Calculated properties

[MACE-MPA-0 (machine-learned potential)] TiSiN2O (space group Cm): shear modulus (Hill average) = 56.48 GPa, Young's modulus (Hill average) = 142.0 GPa, highest zone-centre vibration of the computed cell = 915.1 cm⁻¹, Poisson's ratio (Hill average) = 0.257, longitudinal speed of sound in a polycrystal = 7.563 km/s, transverse speed of sound in a polycrystal = 4.326 km/s